Calculations on Sr2CoTaO6(31-1) surface (No. 8) with r²SCAN yield a γ_surf of 1.09 J/m2.

Calculations on Sc4Zr15N20 (R-3m) with r²SCAN yield a magnetic moment per atom of 0.00 μ_B/atom.

With r²SCAN, we obtain for Ba4Y3H17 (No. 148) a modulus of rigidity (G) of 30 GPa and a Young's modulus E of 74 GPa.

Calculations on AgSb2Se6(11-22) surface (No. 162) with r2SCAN+rVV10 yield a γ_surf of 0.34 J/m2.